{"formula": "LiFeF₃", "sg": "P1̄", "xc": "PBE", "D_calc [g cm⁻³]": 3.57, "energy relative to competing phases [meV per atom]": 56, "cohesion energy [eV/atom]": 4.32}